Relaxed structures from a DFT study of N substituting for O at the (101) twin boundary in monoclinic HfO2

They can include metastable forms and reference structures, such as a clean host or a free molecule. Learned potentials proposed many of the starting structures, and made any amorphous part.

A periodic cell (Hf80NO159, charge -1), relaxed in r2SCAN:
240
Lattice="5.1817 7.9432 0 -5.1817 7.9432 0 0 0 33.8204" pbc="T T T"
Hf -2.721 7.963 0.131
Hf 2.46 7.963 0.131
O -3.843 5.996 0.187
O 1.339 5.996 0.187
O -1.049 9.14 0.303
O 4.133 9.14 0.304
O -1.604 6.888 1.497
O 3.578 6.888 1.497
O 1.234 3.824 1.564
Hf -0.2 5.445 1.637
O 1.235 11.767 1.564
Hf -0.2 13.388 1.637
Hf 0.187 2 1.747
Hf 0.187 9.944 1.747
O -1.385 3.701 1.818
O -1.385 11.644 1.818
O -3.625 8.412 1.906
O 1.558 8.412 1.905
O 1.267 5.872 3.15
O -1.009 8.96 3.127
O 4.173 8.96 3.128
O 1.267 13.815 3.15
Hf -2.374 7.469 3.367
Hf 2.808 7.469 3.367
Hf 2.375 4.038 3.458
Hf 2.375 11.981 3.458
O 0.957 2.582 3.679
O -1.258 5.659 3.652
O 0.957 10.525 3.678
O -1.257 13.601 3.652
O -1.649 3.022 4.8
O -3.868 7.915 4.826
O 1.314 7.915 4.824
O -1.65 10.965 4.801
Hf -0.223 1.588 5.037
Hf -0.225 9.531 5.034
Hf 0.213 6.091 5.145
Hf 0.214 14.034 5.146
O -1.341 7.71 5.321
O 3.841 7.709 5.321
O 1.686 4.702 5.353
O 1.685 12.644 5.353
O 1.262 2.029 6.514
O -0.905 5.033 6.492
O 1.261 9.971 6.512
O -0.903 12.974 6.492
Hf -2.369 3.639 6.728
Hf -2.371 11.583 6.729
Hf -2.814 8.149 6.833
Hf 2.368 8.147 6.83
O -4.296 6.774 7.047
O 0.883 6.776 7.045
O -1.26 9.765 7.004
O 3.921 9.765 7.003
O 1.332 4.093 8.19
O -1.699 7.072 8.166
O 3.481 7.069 8.162
O 1.33 12.026 8.191
Hf -0.22 5.692 8.417
Hf -0.219 13.633 8.418
Hf 0.218 2.255 8.519
Hf 0.22 10.199 8.508
O -1.334 3.87 8.696
O -3.474 8.825 8.73
O 1.705 8.824 8.727
O -1.332 11.812 8.697
O -0.895 9.124 9.844
O 4.292 9.117 9.836
O -3.916 6.123 9.883
O 1.257 6.142 9.882
Hf -2.373 7.74 10.101
Hf 2.824 7.752 10.095
Hf 2.368 4.317 10.198
Hf 2.374 12.246 10.202
O 0.893 2.937 10.397
O -1.26 5.925 10.381
O 0.902 10.86 10.399
O -1.258 13.875 10.373
O -1.672 11.207 11.535
O -1.673 3.262 11.553
O -3.854 8.17 11.562
O 1.337 8.193 11.574
Hf -0.186 1.867 11.817
Hf -0.227 9.804 11.775
Hf 0.22 6.372 11.888
Hf 0.215 14.298 11.898
O 1.675 4.971 12.088
O -1.33 7.991 12.061
O 3.862 7.981 12.076
O 1.655 12.874 12.094
O -0.96 5.379 13.228
O 1.251 10.246 13.238
O -0.956 13.307 13.227
N 1.241 2.321 13.289
Hf -2.377 3.912 13.459
Hf 2.369 8.435 13.538
Hf -2.43 11.811 13.461
Hf -2.846 8.473 13.553
O -1.328 2.076 13.77
O -4.187 6.936 13.778
O 0.989 6.951 13.777
O -1.242 10.009 13.751
O -1.552 7.491 15.022
O 3.612 7.479 15.002
O 1.395 4.311 15.141
O 1.384 12.183 15.09
Hf -0.203 13.884 15.147
Hf 0.232 2.521 15.205
Hf -0.192 5.957 15.17
O -1.234 4.126 15.333
Hf 0.192 10.448 15.269
O -1.244 12.054 15.338
O 1.598 9.012 15.403
O -3.612 8.965 15.466
O -4.129 6.71 16.608
O 1.03 6.789 16.619
O -1.345 9.898 16.731
O 3.808 9.903 16.741
Hf -2.468 7.913 16.774
Hf 2.719 7.946 16.769
Hf -2.452 3.935 17.029
Hf -2.47 11.896 17.027
O -1.328 5.895 17.118
O 3.837 5.915 17.099
O 1.042 2.784 17.214
O 1.042 10.718 17.226
O 1.606 5.039 18.415
O 1.606 12.961 18.422
Hf 0.195 6.475 18.538
O -1.248 8.09 18.485
O 3.94 8.085 18.477
Hf 0.193 14.401 18.522
Hf -0.196 1.972 18.626
Hf -0.201 9.917 18.645
O -3.813 8.208 18.745
O -1.559 3.505 18.835
O 1.373 8.227 18.763
O -1.564 11.451 18.831
O 0.995 2.961 20.043
O -1.269 6.046 20.079
O 3.913 6.044 20.075
O 0.99 10.903 20.052
Hf -2.812 4.44 20.264
Hf 2.369 4.443 20.263
Hf -2.385 7.869 20.353
Hf 2.804 7.873 20.352
O -3.923 6.255 20.58
O 1.257 6.258 20.581
O -0.973 9.333 20.602
O 4.213 9.334 20.594
O -3.532 8.894 21.723
O 1.654 8.896 21.724
O -1.32 4.003 21.754
O -1.322 11.946 21.753
Hf 0.218 2.381 21.923
Hf 0.219 10.322 21.93
Hf -0.219 5.822 22.043
Hf -0.218 13.764 22.041
O 1.334 4.206 22.244
O 1.334 12.149 22.248
O -1.684 7.217 22.278
O 3.501 7.217 22.277
O -1.264 1.946 23.438
O -4.287 6.886 23.415
O 0.895 6.886 23.415
O -1.265 9.889 23.439
Hf -2.816 8.274 23.624
Hf 2.368 8.274 23.623
Hf -2.371 3.765 23.726
Hf -2.372 11.708 23.725
O 1.258 2.154 23.928
O 1.258 10.097 23.93
O -0.896 5.147 23.971
O -0.896 13.089 23.97
O 1.701 4.846 25.086
O -1.335 7.834 25.119
O 3.848 7.834 25.119
O 1.701 12.788 25.087
Hf 0.218 6.224 25.314
Hf 0.218 14.166 25.313
Hf -0.222 1.715 25.405
Hf -0.223 9.658 25.406
O -3.853 8.052 25.62
O 1.329 8.051 25.621
O -1.701 3.096 25.65
O -1.701 11.04 25.65
O 0.887 2.797 26.767
O -1.262 5.788 26.81
O 0.887 10.74 26.768
O -1.262 13.732 26.81
Hf 2.367 4.173 26.993
Hf 2.367 12.117 26.993
Hf -2.371 7.609 27.096
Hf 2.811 7.609 27.096
O 1.261 5.996 27.3
O -0.904 9 27.322
O 4.278 9 27.322
O 1.261 13.939 27.3
O -1.34 3.735 28.493
O -3.499 8.669 28.46
O 1.683 8.669 28.46
O -1.34 11.678 28.493
Hf 0.214 2.118 28.677
Hf 0.214 10.061 28.678
Hf -0.224 5.558 28.789
Hf -0.224 13.502 28.789
O 1.315 3.94 28.987
O -1.652 6.991 29.013
O 3.53 6.991 29.013
O 1.315 11.883 28.987
O -4.221 6.552 30.136
O 0.961 6.552 30.136
O -1.259 9.629 30.161
O 3.923 9.629 30.161
Hf -2.806 8.01 30.366
Hf 2.376 8.01 30.366
Hf -2.374 11.44 30.457
Hf 2.808 11.441 30.457
O -1.004 4.985 30.687
O -3.915 9.841 30.662
O 1.267 9.841 30.662
O -1.004 12.928 30.687
O 1.559 4.439 31.908
O 1.559 12.383 31.908
O -1.379 7.671 31.991
O 3.803 7.671 31.991
Hf 0.19 5.972 32.077
Hf 0.19 13.915 32.077
Hf -0.198 1.474 32.188
Hf -0.198 9.417 32.188
O -1.604 2.916 32.319
O -3.943 7.795 32.252
O 1.239 7.795 32.252
O -1.604 10.86 32.319
O -1.05 5.171 33.51
O -1.05 13.114 33.51
O -3.845 9.971 33.626
O 1.337 9.971 33.626
Hf 2.46 3.993 33.694
Hf 2.46 11.936 33.694

A periodic cell (Hf80NO159, charge -1), relaxed in r2SCAN:
240
Lattice="5.1817 7.9432 0 -5.1817 7.9432 0 0 0 33.8204" pbc="T T T"
Hf -2.723 7.963 0.133
Hf 2.458 7.963 0.134
O -3.845 5.996 0.188
O 1.336 5.996 0.188
O -1.051 9.14 0.305
O 4.13 9.14 0.305
O -1.605 6.888 1.498
O 3.576 6.888 1.498
O 1.233 3.824 1.565
Hf -0.202 5.444 1.639
O 1.233 11.767 1.566
Hf -0.202 13.388 1.64
Hf 0.185 2 1.748
Hf 0.184 9.944 1.75
O -1.387 3.7 1.818
O -1.387 11.643 1.819
O -3.626 8.412 1.907
O 1.555 8.412 1.907
O -1.011 8.96 3.129
O 4.172 8.958 3.127
O 1.266 5.871 3.151
O 1.266 13.815 3.151
Hf -2.375 7.468 3.369
Hf 2.806 7.468 3.369
Hf 2.373 4.036 3.46
Hf 2.373 11.98 3.46
O 0.956 2.58 3.679
O -1.259 5.657 3.652
O 0.955 10.524 3.68
O -1.258 13.6 3.651
O -1.652 3.019 4.801
O -3.868 7.913 4.826
O 1.312 7.913 4.826
O -1.649 10.964 4.802
Hf -0.225 1.585 5.036
Hf -0.224 9.529 5.04
Hf 0.213 6.088 5.146
Hf 0.213 14.032 5.147
O -1.341 7.707 5.321
O 3.839 7.707 5.32
O 1.684 4.699 5.353
O 1.683 12.641 5.354
O 1.262 2.025 6.513
O -0.908 5.028 6.491
O 1.261 9.969 6.517
O -0.907 12.979 6.491
Hf -2.367 11.581 6.729
Hf 2.808 11.577 6.729
Hf -2.814 8.146 6.832
Hf 2.365 8.146 6.832
O -4.294 6.769 7.046
O 0.886 6.768 7.045
O -1.261 9.762 7.007
O 3.921 9.759 7.002
O 1.327 4.081 8.189
O -1.694 7.069 8.163
O 3.485 7.074 8.164
O 1.329 12.03 8.194
Hf -0.221 5.681 8.414
Hf -0.22 13.634 8.42
Hf 0.222 2.25 8.507
Hf 0.216 10.198 8.531
O -1.336 3.856 8.692
O -3.481 8.812 8.727
O 1.702 8.819 8.731
O -1.332 11.816 8.688
O 4.287 9.121 9.847
O -3.915 6.128 9.893
O 1.264 6.139 9.877
O -0.908 9.126 9.853
Hf -2.361 7.729 10.095
Hf 2.815 7.739 10.097
Hf 2.37 4.309 10.198
Hf 2.367 12.24 10.198
O 0.9 2.912 10.395
O -1.25 5.904 10.367
O 0.901 10.865 10.409
O -1.255 13.878 10.377
O -1.667 3.25 11.543
O -1.656 11.225 11.5
O -3.833 8.201 11.574
O 1.342 8.169 11.585
Hf -0.21 1.854 11.776
Hf -0.235 9.786 11.818
Hf 0.234 6.34 11.882
Hf 0.238 14.308 11.902
O -1.318 7.926 12.041
O 1.654 4.914 12.082
O 3.87 7.982 12.07
O 1.672 12.878 12.099
O -0.94 5.346 13.229
O 1.323 10.237 13.22
O -0.952 13.314 13.226
O 1.23 2.309 13.254
Hf -2.373 3.897 13.462
Hf 2.374 8.419 13.546
Hf -2.755 8.474 13.541
Hf -2.335 11.807 13.461
N -1.252 10.006 13.728
O -1.261 2.067 13.758
O -4.181 6.941 13.774
O 1.007 6.922 13.779
O -1.576 7.439 15.013
O 3.622 7.482 15.009
O 1.397 4.236 15.114
O 1.389 12.191 15.08
Hf -0.186 5.934 15.162
Hf 0.163 10.439 15.22
Hf -0.178 13.901 15.151
Hf 0.205 2.5 15.271
O -1.237 4.114 15.346
O -3.59 8.993 15.417
O 1.597 9.003 15.4
O -1.223 12.091 15.366
O -4.135 6.748 16.616
O 1.04 6.757 16.61
O -1.357 9.9 16.738
O 3.837 9.895 16.728
Hf -2.467 7.927 16.768
Hf 2.71 7.938 16.772
Hf -2.479 3.939 17.028
Hf -2.463 11.896 17.029
O -1.332 5.899 17.117
O 3.834 5.931 17.118
O 1.045 2.769 17.232
O 1.051 10.704 17.237
O 1.596 5.028 18.417
O 1.594 12.972 18.418
Hf 0.185 6.466 18.533
O -1.253 8.088 18.48
O 3.927 8.098 18.486
Hf 0.183 14.413 18.533
Hf -0.202 1.973 18.649
Hf -0.2 9.916 18.638
O -1.575 3.499 18.83
O -3.82 8.217 18.756
O 1.364 8.214 18.756
O -1.564 11.454 18.833
O 0.988 2.963 20.054
O -1.274 6.045 20.078
O 3.907 6.048 20.079
O 0.985 10.906 20.054
Hf -2.82 4.442 20.265
Hf 2.365 4.443 20.265
Hf -2.387 7.872 20.355
Hf 2.793 7.873 20.356
O -3.929 6.255 20.583
O 1.253 6.255 20.583
O -0.975 9.331 20.601
O 4.209 9.331 20.606
O -3.534 8.897 21.726
O 1.647 8.897 21.726
O -1.326 4.002 21.754
O -1.326 11.947 21.755
Hf 0.214 2.381 21.935
Hf 0.212 10.323 21.93
Hf -0.224 5.821 22.045
Hf -0.223 13.766 22.045
O 1.33 4.207 22.25
O 1.329 12.151 22.25
O -1.69 7.215 22.279
O 3.491 7.215 22.281
O -1.27 1.947 23.442
O -4.293 6.888 23.417
O 0.888 6.888 23.417
O -1.271 9.89 23.441
Hf -2.82 8.274 23.626
Hf 2.361 8.274 23.627
Hf -2.377 3.766 23.728
Hf -2.376 11.709 23.729
O 1.253 2.154 23.932
O 1.253 10.098 23.931
O -0.899 5.145 23.972
O -0.899 13.088 23.973
O 1.697 4.847 25.089
O -1.339 7.835 25.12
O 3.843 7.835 25.121
O 1.697 12.791 25.089
Hf 0.213 6.224 25.315
Hf 0.214 14.167 25.316
Hf -0.228 1.716 25.41
Hf -0.228 9.659 25.409
O -3.857 8.052 25.623
O 1.324 8.052 25.623
O -1.707 3.096 25.653
O -1.707 11.039 25.653
O 0.882 2.798 26.769
O -1.266 5.789 26.812
O 0.882 10.742 26.769
O -1.266 13.732 26.812
Hf 2.362 4.174 26.996
Hf 2.362 12.117 26.996
Hf -2.375 7.61 27.098
Hf 2.806 7.609 27.098
O 1.257 5.997 27.302
O -0.906 8.999 27.324
O 4.275 8.999 27.325
O 1.257 13.94 27.302
O -1.344 3.736 28.495
O -3.502 8.671 28.462
O 1.68 8.671 28.462
O -1.344 11.679 28.495
Hf 0.21 2.119 28.68
Hf 0.21 10.062 28.68
Hf -0.228 5.559 28.792
Hf -0.228 13.503 28.792
O 1.311 3.941 28.989
O -1.657 6.99 29.015
O 3.525 6.99 29.015
O 1.311 11.884 28.989
O -4.226 6.555 30.137
O 0.956 6.555 30.137
O -1.262 9.63 30.162
O 3.92 9.63 30.162
Hf -2.808 8.012 30.369
Hf 2.373 8.012 30.369
Hf -2.377 11.441 30.459
Hf 2.805 11.442 30.459
O -1.006 4.985 30.689
O -3.918 9.842 30.664
O 1.264 9.842 30.664
O -1.006 12.928 30.689
O 1.557 4.441 31.909
O 1.557 12.385 31.909
O -1.381 7.671 31.992
O 3.801 7.671 31.991
Hf 0.187 5.973 32.079
Hf 0.187 13.916 32.079
Hf -0.201 1.474 32.19
Hf -0.2 9.418 32.191
O -1.607 2.917 32.32
O -3.945 7.796 32.254
O 1.237 7.796 32.254
O -1.607 10.86 32.32
O -1.052 5.171 33.511
O -1.052 13.114 33.511
O -3.847 9.971 33.627
O 1.334 9.972 33.627
Hf 2.458 3.994 33.696
Hf 2.458 11.937 33.696

A periodic cell (Hf80NO159, charge -1), relaxed in r2SCAN:
240
Lattice="5.1817 7.9432 0 -5.1817 7.9432 0 0 0 33.8204" pbc="T T T"
Hf -2.71 7.969 0.147
Hf 2.472 7.969 0.147
O -3.832 6.002 0.209
O 1.35 6.002 0.209
O -1.038 9.146 0.326
O 4.144 9.146 0.326
O -1.592 6.893 1.517
O 3.589 6.893 1.517
O 1.248 3.829 1.584
O 1.248 11.772 1.584
Hf -0.188 5.45 1.653
Hf -0.187 13.393 1.653
Hf 0.2 2.005 1.763
O -1.371 3.705 1.842
Hf 0.2 9.948 1.763
O -1.371 11.648 1.842
O -3.612 8.417 1.927
O 1.57 8.417 1.927
O -0.995 8.962 3.148
O 4.187 8.963 3.148
O 1.279 5.876 3.172
O 1.279 13.819 3.172
Hf -2.362 7.474 3.383
Hf 2.82 7.474 3.382
Hf 2.387 4.043 3.473
Hf 2.387 11.986 3.473
O 0.97 2.586 3.699
O -1.246 5.662 3.673
O 0.97 10.529 3.699
O -1.246 13.605 3.673
O -1.64 3.025 4.821
O -3.856 7.918 4.846
O 1.326 7.918 4.846
O -1.64 10.968 4.821
Hf -0.213 1.592 5.05
Hf -0.213 9.535 5.05
Hf 0.225 6.094 5.161
Hf 0.226 14.038 5.161
O -1.329 7.712 5.341
O 3.853 7.712 5.341
O 1.696 4.704 5.374
O 1.696 12.648 5.374
O 1.273 2.03 6.533
O -0.893 5.034 6.512
O 1.273 9.974 6.534
O -0.892 12.978 6.511
Hf -2.359 3.643 6.743
Hf -2.359 11.586 6.743
Hf -2.803 8.151 6.846
Hf 2.378 8.151 6.846
O -1.25 9.766 7.024
O 3.932 9.766 7.023
O -4.284 6.776 7.066
O 0.897 6.775 7.066
O 1.341 4.087 8.211
O -1.687 7.076 8.183
O 3.494 7.075 8.182
O 1.341 12.031 8.212
Hf -0.21 5.693 8.432
Hf -0.21 13.637 8.432
Hf 0.23 2.258 8.524
Hf 0.23 10.202 8.526
O -1.322 3.869 8.715
O -3.467 8.825 8.747
O 1.714 8.824 8.747
O -1.322 11.813 8.714
O -3.91 6.134 9.904
O 1.271 6.131 9.902
O -0.882 9.125 9.865
O 4.297 9.126 9.863
Hf -2.356 7.746 10.112
Hf 2.822 7.743 10.112
Hf -2.801 4.309 10.217
Hf 2.381 4.309 10.214
O 0.907 2.923 10.417
O -1.252 5.926 10.394
O 0.908 10.866 10.416
O -1.252 13.87 10.392
O -1.668 3.257 11.559
O -3.833 8.19 11.587
O 1.344 8.178 11.587
O -1.663 11.2 11.554
Hf -0.208 1.862 11.794
Hf -0.199 9.802 11.801
Hf 0.228 6.353 11.91
Hf 0.232 14.306 11.905
O 1.668 4.933 12.109
O -1.307 7.98 12.082
O 3.873 7.986 12.08
O 1.663 12.876 12.112
O 1.272 2.297 13.246
O -0.96 5.362 13.237
O 1.29 10.237 13.229
O -0.956 13.325 13.227
Hf -2.391 3.898 13.494
Hf -2.359 11.854 13.48
Hf -2.798 8.427 13.57
Hf 2.376 8.429 13.57
O -1.255 2.079 13.76
O -4.169 6.937 13.78
O 1.004 6.938 13.787
O -1.253 10.024 13.754
O -1.558 7.468 15.009
O 3.629 7.482 15.014
O 1.383 4.247 15.078
O 1.385 12.205 15.127
Hf -0.181 5.94 15.188
Hf -0.165 13.9 15.195
Hf 0.207 2.506 15.294
O -1.238 4.121 15.347
O -1.235 12.099 15.332
O -3.591 9.002 15.404
O 1.613 9.01 15.412
Hf 0.15 10.428 15.387
O 1.068 6.749 16.616
O -4.128 6.789 16.624
O 3.856 9.896 16.733
Hf 2.727 7.937 16.793
Hf -2.409 7.991 16.804
N -1.348 9.911 16.778
Hf -2.442 3.959 17.056
O -1.293 5.906 17.116
Hf -2.408 11.837 17.06
O -1.307 13.861 17.123
O 1.034 2.796 17.228
O 1.115 10.702 17.272
O 1.618 5.013 18.444
O 1.631 12.991 18.43
O -1.228 8.045 18.546
O 3.951 8.103 18.495
Hf 0.215 14.427 18.54
Hf 0.22 6.452 18.556
Hf -0.218 9.908 18.645
Hf -0.175 1.977 18.668
O -1.544 3.508 18.848
O -3.794 8.238 18.776
O 1.395 8.201 18.756
O -1.51 11.507 18.892
O 1.016 2.959 20.074
O -1.243 6.029 20.112
O 3.933 6.071 20.102
O 1.012 10.915 20.074
Hf -2.8 4.441 20.286
Hf 2.39 4.454 20.283
Hf -2.363 7.862 20.382
Hf 2.813 7.88 20.371
O -3.904 6.259 20.6
O 1.278 6.266 20.608
O 4.225 9.341 20.619
O -0.978 9.354 20.622
O 1.66 8.898 21.745
O -1.31 3.999 21.78
O -3.521 8.892 21.75
O -1.306 11.963 21.785
Hf 0.231 10.333 21.935
Hf 0.235 2.383 21.952
Hf -0.203 5.818 22.064
Hf -0.203 13.776 22.062
O 1.345 4.209 22.273
O -1.662 7.222 22.304
O 3.516 7.229 22.303
O 1.347 12.161 22.275
O -4.271 6.892 23.442
O 0.91 6.888 23.44
O -1.25 1.95 23.465
O -1.252 9.897 23.462
Hf -2.8 8.28 23.645
Hf 2.378 8.279 23.642
Hf -2.36 3.768 23.746
Hf -2.355 11.716 23.746
O 1.272 2.16 23.955
O -0.884 5.15 23.995
O 1.272 10.103 23.952
O -0.885 13.101 23.997
O 1.714 4.851 25.112
O -1.32 7.84 25.143
O 3.859 7.84 25.145
O 1.714 12.794 25.112
Hf 0.231 6.228 25.332
Hf 0.231 14.172 25.334
Hf -0.211 1.72 25.426
Hf -0.209 9.664 25.423
O -3.839 8.058 25.646
O 1.341 8.058 25.645
O -1.688 3.101 25.676
O -1.686 11.047 25.674
O 0.898 2.802 26.792
O -1.249 5.794 26.834
O 0.898 10.745 26.791
O -1.249 13.737 26.835
Hf 2.379 4.178 27.012
Hf 2.378 12.121 27.012
Hf -2.358 7.614 27.115
Hf 2.823 7.613 27.114
O -3.908 6.002 27.325
O 1.274 6.002 27.324
O -0.892 9.006 27.345
O 4.29 9.005 27.347
O -1.329 3.74 28.517
O -3.485 8.675 28.484
O 1.696 8.675 28.483
O -1.329 11.683 28.517
Hf 0.226 2.122 28.696
Hf 0.225 10.065 28.695
Hf -0.212 5.562 28.807
Hf -0.213 13.506 28.808
O 1.326 3.946 29.011
O -1.639 6.996 29.037
O 3.542 6.996 29.037
O 1.326 11.888 29.011
O -4.211 6.557 30.159
O 0.97 6.557 30.159
O -1.246 9.633 30.185
O 3.936 9.633 30.185
Hf -2.795 8.014 30.384
Hf 2.387 8.014 30.384
Hf -2.362 11.444 30.475
Hf 2.82 11.445 30.475
O -0.995 4.991 30.71
O -3.903 9.847 30.686
O 1.279 9.847 30.686
O -0.995 12.934 30.71
O 1.57 4.445 31.93
O 1.57 12.388 31.93
O -1.371 7.676 32.016
O 3.811 7.676 32.016
Hf 0.2 5.976 32.094
Hf 0.2 13.92 32.094
Hf -0.188 1.478 32.204
Hf -0.187 9.421 32.204
O -1.592 2.921 32.341
O -3.933 7.8 32.273
O 1.248 7.8 32.273
O -1.592 10.864 32.34
O -1.038 5.174 33.532
O -1.038 13.117 33.532
O -3.832 9.974 33.649
O 1.35 9.974 33.649
Hf 2.472 3.997 33.71
Hf 2.472 11.94 33.71

A periodic cell (Hf80NO159, charge -1), relaxed in r2SCAN:
240
Lattice="5.1817 7.9432 0 -5.1817 7.9432 0 0 0 33.8204" pbc="T T T"
Hf -2.72 7.964 0.131
Hf 2.462 7.964 0.131
O -3.841 5.998 0.189
O 1.34 5.998 0.189
O -1.048 9.141 0.306
O 4.134 9.141 0.306
O -1.601 6.889 1.498
O 3.58 6.889 1.498
O 1.238 3.825 1.566
Hf -0.197 5.446 1.637
O 1.238 11.768 1.566
Hf -0.197 13.389 1.637
Hf 0.19 2.001 1.747
Hf 0.19 9.945 1.747
O -1.381 3.701 1.821
O -1.381 11.644 1.821
O -3.622 8.413 1.908
O 1.56 8.413 1.908
O -1.006 8.96 3.129
O 4.176 8.96 3.129
O 1.27 5.872 3.153
O 1.27 13.815 3.152
Hf -2.371 7.469 3.367
Hf 2.811 7.47 3.367
Hf 2.378 4.038 3.459
Hf 2.378 11.982 3.458
O 0.961 2.581 3.68
O -1.255 5.658 3.654
O 0.961 10.525 3.68
O -1.254 13.602 3.654
O -1.647 3.021 4.802
O -3.864 7.914 4.827
O 1.317 7.914 4.827
O -1.646 10.966 4.803
Hf -0.22 1.587 5.034
Hf -0.221 9.531 5.034
Hf 0.218 6.09 5.146
Hf 0.217 14.033 5.146
O -1.337 7.708 5.322
O 3.845 7.708 5.321
O 1.688 4.699 5.356
O 1.687 12.643 5.355
O 1.266 2.027 6.514
O -0.901 5.031 6.494
O 1.265 9.971 6.514
O -0.903 12.976 6.495
Hf -2.366 3.639 6.727
Hf -2.367 11.583 6.731
Hf -2.81 8.146 6.831
Hf 2.371 8.147 6.83
O -4.29 6.77 7.047
O 0.892 6.769 7.047
O -1.258 9.764 7.005
O 3.926 9.763 7.004
O 1.335 4.084 8.196
O -1.69 7.072 8.164
O 3.491 7.079 8.164
O 1.334 12.027 8.193
Hf -0.213 5.685 8.418
Hf -0.22 13.634 8.417
Hf 0.226 2.256 8.509
Hf 0.223 10.199 8.509
O -1.329 3.864 8.695
O -3.475 8.818 8.728
O 1.704 8.819 8.728
O -1.328 11.81 8.701
O -0.896 9.124 9.845
O 4.29 9.128 9.845
O -3.913 6.129 9.883
O 1.268 6.131 9.888
Hf -2.363 7.734 10.093
Hf 2.818 7.745 10.098
Hf 2.379 4.307 10.222
Hf 2.372 12.245 10.198
O 0.909 2.916 10.402
O -1.254 5.915 10.374
O 0.907 10.853 10.398
O -1.256 13.875 10.369
O -1.672 3.253 11.54
O -3.842 8.194 11.565
O 1.337 8.179 11.575
O -1.652 11.206 11.554
Hf -0.211 1.86 11.78
Hf -0.215 9.788 11.777
Hf 0.23 6.347 11.891
Hf 0.226 14.307 11.89
O 1.656 4.931 12.103
O -1.323 7.963 12.053
O 3.865 7.997 12.062
O 1.653 12.865 12.09
O -0.969 5.364 13.223
O 1.258 10.249 13.233
O -0.995 13.363 13.183
O 1.26 2.285 13.254
Hf -2.384 3.904 13.47
Hf -2.812 8.409 13.546
Hf -2.344 11.842 13.509
Hf 2.364 8.43 13.563
O -1.267 2.083 13.747
O -1.261 9.967 13.725
O -4.169 6.918 13.759
O 0.989 6.94 13.775
O -1.576 7.457 14.999
O 3.617 7.49 15
O 1.326 4.259 15.075
O 1.427 12.191 15.103
Hf -0.19 5.935 15.167
Hf -0.226 13.862 15.162
Hf 0.199 2.503 15.278
O -1.24 4.117 15.344
Hf 0.14 10.486 15.287
N -1.244 12.061 15.328
O -3.576 8.995 15.405
O 1.616 9.017 15.399
O -4.145 6.743 16.612
O 1.028 6.77 16.608
O -1.335 9.842 16.749
O 3.839 9.903 16.725
Hf -2.467 7.911 16.776
Hf 2.71 7.944 16.771
Hf -2.48 3.948 17.022
Hf -2.441 11.901 17.004
O -1.343 5.912 17.106
O 3.816 5.967 17.13
O 1.052 2.764 17.213
O 1.049 10.702 17.235
O 1.593 5.035 18.413
O 1.593 12.973 18.42
Hf 0.191 6.466 18.537
O -1.26 8.076 18.5
O 3.928 8.116 18.49
Hf 0.182 14.421 18.522
Hf -0.193 1.984 18.644
Hf -0.204 9.906 18.65
O -1.567 3.508 18.826
O -3.817 8.219 18.753
O 1.364 8.216 18.758
O -1.548 11.462 18.819
O 0.999 2.963 20.051
O -1.268 6.039 20.084
O 3.911 6.056 20.078
O 0.995 10.899 20.054
Hf 2.373 4.448 20.249
Hf -2.816 4.442 20.262
Hf -2.387 7.866 20.358
Hf 2.8 7.88 20.355
O -3.923 6.258 20.585
O 1.259 6.26 20.584
O -0.977 9.338 20.604
O 4.212 9.342 20.607
O -3.532 8.897 21.728
O 1.649 8.898 21.729
O -1.322 4.003 21.757
O -1.321 11.951 21.751
Hf 0.22 2.385 21.932
Hf 0.217 10.328 21.93
Hf -0.217 5.821 22.043
Hf -0.219 13.769 22.042
O 1.335 4.21 22.247
O 1.333 12.152 22.25
O -1.681 7.219 22.282
O 3.5 7.223 22.281
O -1.264 1.949 23.444
O -4.287 6.889 23.419
O 0.895 6.888 23.419
O -1.266 9.893 23.442
Hf -2.815 8.276 23.625
Hf 2.366 8.276 23.625
Hf -2.372 3.767 23.727
Hf -2.372 11.712 23.724
O 1.258 2.158 23.933
O 1.258 10.1 23.933
O -0.895 5.147 23.974
O -0.896 13.092 23.972
O 1.702 4.849 25.089
O -1.334 7.837 25.122
O 3.847 7.836 25.122
O 1.701 12.792 25.09
Hf 0.218 6.226 25.314
Hf 0.218 14.169 25.314
Hf -0.223 1.718 25.408
Hf -0.223 9.662 25.407
O -3.853 8.054 25.624
O 1.329 8.054 25.624
O -1.702 3.099 25.654
O -1.701 11.043 25.653
O 0.886 2.8 26.77
O -1.262 5.791 26.813
O 0.886 10.743 26.771
O -1.262 13.733 26.813
Hf 2.367 4.176 26.993
Hf 2.367 12.119 26.994
Hf -2.371 7.611 27.096
Hf 2.811 7.611 27.096
O 1.261 5.998 27.303
O -0.904 9.002 27.325
O 4.278 9.002 27.325
O 1.261 13.942 27.303
O -1.34 3.737 28.496
O -3.498 8.672 28.463
O 1.683 8.672 28.463
O -1.34 11.68 28.496
Hf 0.214 2.12 28.679
Hf 0.214 10.063 28.679
Hf -0.224 5.56 28.79
Hf -0.224 13.503 28.79
O 1.315 3.942 28.99
O -1.652 6.992 29.016
O 3.53 6.992 29.016
O 1.315 11.885 28.99
O -4.222 6.555 30.138
O 0.96 6.554 30.138
O -1.258 9.63 30.164
O 3.924 9.63 30.164
Hf -2.805 8.012 30.367
Hf 2.377 8.012 30.367
Hf -2.373 11.442 30.457
Hf 2.809 11.442 30.458
O -1.004 4.987 30.689
O -3.914 9.843 30.665
O 1.268 9.844 30.665
O -1.004 12.93 30.689
O 1.56 4.442 31.91
O 1.56 12.385 31.91
O -1.379 7.672 31.994
O 3.803 7.672 31.994
Hf 0.191 5.973 32.077
Hf 0.191 13.917 32.077
Hf -0.197 1.475 32.188
Hf -0.197 9.418 32.188
O -1.603 2.918 32.321
O -3.942 7.797 32.254
O 1.239 7.797 32.254
O -1.603 10.861 32.321
O -1.047 5.172 33.512
O -1.047 13.114 33.512
O -3.843 9.971 33.629
O 1.339 9.972 33.629
Hf 2.462 3.994 33.694
Hf 2.462 11.938 33.694
